Q: What does MACE-MPA-0 (machine-learned potential) give for a neutral vacant titanium site (site 2 of 2) in HfZrTi2O8 (space group I-4m2) (36-atom supercell, referenced to the pure elements)?
A: The defect formation energy is 14.11 eV.

Task: estimate the PBEsol result for a neutral tin-on-germanium antisite defect (site 3 of 5) in Sn4Ge5Si5 (space group P1) (28-atom supercell, referenced to the pure elements).
Answer: defect formation energy 0.08 eV

Task: estimate the r2SCAN result for a neutral vacant nitrogen site (site 1 of 8) in SiGe5N8 (space group Pm) (28-atom supercell, referenced to the pure elements).
Answer: defect formation energy 3.90 eV

Task: estimate the PET-MAD-S 1.6 (machine-learned potential) result for a neutral vacant molybdenum site in W3Mo2Si10 (space group C2/m) (30-atom supercell, referenced to the pure elements).
Answer: defect formation energy 4.18 eV

Q: What does PBE+D3(BJ) give for a neutral vacant tellurium site (site 1 of 3) in Sb4SeTe5 (space group P-1) (30-atom supercell, referenced to the pure elements)?
A: The defect formation energy is 1.46 eV.

Q: What does r2SCAN+D3(BJ) give for a neutral vacant aluminum site (site 3 of 4) in Al4SeS3 (space group P3m1) (32-atom supercell, referenced to the pure elements) (remark: doubtful: it includes the strain energy of another functional's geometry)?
A: The defect formation energy is 3.36 eV.

Q: What does r2SCAN+rVV10 give for neutral hydrogen in an interstitial position in rutile (titanium dioxide) (in the titanium-rich limit, using a cell of 24 atoms) (remark: doubtful: it includes the strain energy of another functional's geometry)?
A: The defect formation energy is 0.39 eV.

Q: What does PBE+D3(BJ) give for a neutral vacant molybdenum site (next to 3 S and 3 Se) in Mo2SSe3 (space group P3m1) (24-atom supercell, referenced to the pure elements)?
A: The defect formation energy is 5.83 eV.

Q: What does MACE-MPA-0 (machine-learned potential) give for a neutral vacant silicon site (site 2 of 4) in ZrTiSi4 (space group Amm2) (30-atom supercell, referenced to the pure elements)?
A: The defect formation energy is 1.00 eV.

Task: estimate the LDA result for a neutral vacant silicon site (site 1 of 3) in Ti4Si3Ge (space group P2/m) (32-atom supercell, referenced to the pure elements) (remark: doubtful: it includes the strain energy of another functional's geometry).
Answer: defect formation energy 2.41 eV

Task: estimate the r2SCAN result for a neutral vacant oxygen site in InCu3O2 (space group R-3m) (24-atom supercell, referenced to the pure elements).
Answer: defect formation energy 2.42 eV

Q: What does PBEsol give for a neutral vacant zirconium site in Li2ZrTeO6 (space group R3) (40-atom supercell, referenced to the pure elements) (remark: doubtful: it includes the strain energy of another functional's geometry)?
A: The defect formation energy is 16.39 eV.

Task: estimate the PBEsol result for neutral interstitial tantalum in Ta2W2CN (space group P2/m) (24-atom supercell, referenced to the pure elements) (remark: doubtful).
Answer: defect formation energy 9.35 eV

Q: What does PBE give for neutral carbon in an interstitial position in hcp gold (36-atom supercell, referenced to the pure elements)?
A: The defect formation energy is 3.79 eV.

Q: What does MACE-MPA-0 (machine-learned potential) give for neutral hydrogen in an interstitial position in TiIrO4 (space group Cmmm) (24-atom supercell, referenced to the pure elements)?
A: The defect formation energy is -0.80 eV.

Task: estimate the LDA result for a neutral O vacancy (site 3 of 3) in GeSi2O6 (space group C2) (36-atom cell, from the pure elements) (remark: doubtful: it includes the strain energy of another functional's geometry).
Answer: defect formation energy 5.80 eV

Q: What does LDA give for a neutral vacant nitrogen site in ZrNBr (zirconium nitride bromide) (space group Pmmn) (24-atom supercell, referenced to the pure elements) (remark: doubtful: it includes the strain energy of another functional's geometry)?
A: The defect formation energy is 4.31 eV.

Q: What does LDA give for a neutral Ge vacancy (site 2 of 5) in Ge5Si11 (space group Pm) (32-atom cell, Ge-rich) (remark: doubtful: it includes the strain energy of another functional's geometry)?
A: The defect formation energy is 3.05 eV.

Task: estimate the PET-OMat-S (machine-learned potential) result for neutral interstitial bismuth in NiAs-type platinum monobismuthide (space group P63/mmc) (in the platinum-rich limit, using a cell of 32 atoms).
Answer: defect formation energy 3.29 eV

Task: estimate the PET-OMAD-S (machine-learned potential) result for a neutral ruthenium-on-aluminum antisite defect in Heusler NbRu2Al (32-atom supercell, referenced to the pure elements).
Answer: defect formation energy 3.37 eV

Task: estimate the optB88-vdW result for a neutral vacant niobium site in NbWS4 (space group P-6m2) (24-atom supercell, referenced to the pure elements) (remark: doubtful: it includes the strain energy of another functional's geometry).
Answer: defect formation energy 5.23 eV

Q: What does r2SCAN give for neutral hydrogen in an interstitial position in Cr3Si-type Nb3Pt (in the platinum-rich limit, using a cell of 32 atoms) (remark: doubtful: it includes the strain energy of another functional's geometry)?
A: The defect formation energy is 0.26 eV.

Q: What does SevenNet-0 (machine-learned potential) give for a neutral vacant tungsten site in WP (tungsten phosphide) (space group P-6m2) (in the tungsten-rich limit, using a cell of 36 atoms)?
A: The defect formation energy is 0.46 eV.

Task: estimate the PBEsol result for a neutral copper-on-chromium antisite defect in CuCrS2 (copper chromium disulfide) (space group R3m) (28-atom supercell, referenced to the pure elements).
Answer: defect formation energy 1.34 eV